Calculated properties

We ran DFT (r2SCAN) on an O atom (bonded to 2 Ga and 1 Zn at 1.84 to 2.00 Å) in a-Ga-Zn-O (cation ratio Ga:Zn = 2:1) (defect-free, quenched sample 6) (remark: such values missed their lab check; a learned potential made the glass) and found that its ¹⁷O NMR quadrupolar coupling parameter C_Q is 4.98 MHz and its EFG asymmetry parameter η is 0.79.
When an O atom (bonded to 3 In and 1 Zn; 3.24 Å from the defect) at interstitial H (charge +1; as a hydroxyl; nearest metals In at 2.5 Å, In at 2.6 Å, In at 2.6 Å, In at 2.8 Å and In at 3.1 Å) in In-Ga-Zn oxide (amorphous, 10:1:1 metal atomic ratio) is calculated with HSE06 on r²SCAN geometries (remark: such values missed their lab check; a learned potential made the glass; includes a lasting rearrangement of the glass), the ¹⁷O NMR quadrupolar coupling parameter C_Q is 2.27 MHz.
We ran HSE06 on r²SCAN geometries on an O atom (bonded to 4 In at 2.10 to 2.61 Å) in a-In-Zn-O (cation ratio In:Zn = 2:1) (defect-free, quenched sample 8) (remark: such values missed their lab check; a learned potential made the glass) and found that its ¹⁷O NMR quadrupolar coupling parameter C_Q is -1.98 MHz.
We ran HSE06 on r²SCAN geometries on an O atom (bonded to 2 Ga and 1 Zn; 2.47 Å from the defect) at interstitial H (charge -1; as H on metal; nearest metals Ga at 1.7 Å, Ga at 1.8 Å, Ga at 2.7 Å, Ga at 2.9 Å and Zn at 3.2 Å) in In-Ga-Zn oxide (amorphous, 1:4:1 metal atomic ratio) (remark: such values missed their lab check; a learned potential made the glass; usually not the lowest form at this charge) and found that its ¹⁷O NMR quadrupolar coupling parameter C_Q is 5.88 MHz.
When an O atom (bonded to 3 Zn; to 4 Zn without the defect; 3.25 Å from the defect) at interstitial H (charge +1; as a hydroxyl; nearest metals Zn at 2.4 Å, Zn at 2.5 Å, Zn at 2.6 Å, Zn at 2.6 Å and Ga at 2.8 Å) in a-Ga-Zn-O (cation ratio Ga:Zn = 1:5) is calculated with HSE06 on r²SCAN geometries (remark: such values missed their lab check; a learned potential made the glass), the ¹⁷O NMR quadrupolar coupling parameter C_Q is 3.48 MHz.
We ran HSE06 on r²SCAN geometries on an O atom (bonded to 3 Ga; 2.99 Å from the defect) at an O vacancy holding one H (charge +1; as H on metal; the missing O was bonded to 1 Ga and 2 Zn; nearest metals Ga at 1.8 Å, Zn at 1.9 Å, Zn at 2.6 Å, Zn at 3.4 Å and Ga at 3.4 Å) in a-Ga-Zn-O (cation ratio Ga:Zn = 1:2) (remark: such values missed their lab check; a learned potential made the glass) and found that its ¹⁷O NMR quadrupolar coupling parameter C_Q is 6.02 MHz.
We ran DFT (r2SCAN) on an O atom (bonded to 4 In; to 4 In and 1 Ga without the defect; 3.59 Å from the defect) at interstitial H (charge +1; as a hydroxyl; nearest metals In at 2.5 Å, In at 2.5 Å, In at 2.6 Å, In at 2.9 Å and Ga at 3.0 Å) in amorphous In-Ga oxide (In:Ga = 2:1) (remark: such values missed their lab check; a learned potential made the glass; the sign means little, as η is near 1) and found that its ¹⁷O NMR quadrupolar coupling parameter C_Q is 1.68 MHz and its EFG asymmetry parameter η is 0.92.
We ran HSE06 on r²SCAN geometries on an O atom (bonded to 3 Ga at 1.86 to 1.99 Å) in In-Ga-Zn oxide (amorphous, 2:3:1 metal atomic ratio) (defect-free, quenched sample 4) (remark: such values missed their lab check; a learned potential made the glass) and found that its ¹⁷O NMR quadrupolar coupling parameter C_Q is 3.91 MHz.
We ran LAK on r²SCAN geometries on an O atom (bonded to 3 Ga; 3.62 Å from the defect) at interstitial H (charge +1; as a hydroxyl; nearest metals Ga at 2.4 Å, Zn at 2.6 Å, Ga at 2.6 Å, Zn at 3.1 Å and Ga at 3.1 Å) in a-Ga-Zn-O (cation ratio Ga:Zn = 5:1) (remark: such values missed their lab check; a learned potential made the glass; includes a lasting rearrangement of the glass) and found that its ¹⁷O NMR quadrupolar coupling parameter C_Q is 5.99 MHz.
When an O atom (bonded to 1 In and 2 Ga; 2.64 Å from the defect) at an O vacancy holding one H (charge +1; as H on metal; the missing O was bonded to 1 In and 2 Ga; nearest metals Ga at 1.7 Å, In at 2.1 Å, Ga at 2.3 Å, Ga at 3.2 Å and Ga at 3.4 Å) in a-In-Ga-O (cation ratio In:Ga = 1:5) is calculated with DFT (r2SCAN) (remark: such values missed their lab check; a learned potential made the glass), the ¹⁷O NMR quadrupolar coupling parameter C_Q is 6.16 MHz and the EFG asymmetry parameter η is 0.22.
We ran LAK on r²SCAN geometries on an O atom (bonded to 3 Ga; 2.64 Å from the defect) at interstitial H (charge -1; as H on metal; nearest metals Ga at 1.5 Å, Zn at 2.1 Å, Ga at 2.7 Å, Zn at 2.9 Å and Ga at 3.1 Å) in amorphous Ga-Zn oxide (Ga:Zn = 1:1) (remark: such values missed their lab check; a learned potential made the glass; usually not the lowest form at this charge; includes a lasting rearrangement of the glass) and found that its ¹⁷O NMR quadrupolar coupling parameter C_Q is 4.67 MHz.
When an O atom (bonded to 2 In and 2 Ga; 3.33 Å from the defect) at an O vacancy (charge +2; the missing O was bonded to 1 In and 2 Ga; nearest metals In at 2.2 Å, Ga at 2.4 Å, Ga at 2.8 Å, Ga at 2.9 Å and Zn at 3.0 Å) in amorphous In-Ga-Zn oxide (In:Ga:Zn = 1:3:2) is calculated with DFT (r2SCAN) (remark: such values missed their lab check; a learned potential made the glass), the ¹⁷O NMR quadrupolar coupling parameter C_Q is 3.10 MHz and the EFG asymmetry parameter η is 0.25.